{"compound": "Ti₅CN₄", "space_group": "I4/m", "system": "Ga in dilute solid solution", "method": "r2SCAN", "heat of solution of Ga on Ti's site [eV]": 2.26, "heat of solution of Ga on Ti's site at saturation [eV]": 2.26, "change of volume by one atom of Ga on Ti's site [Å³]": 0.6}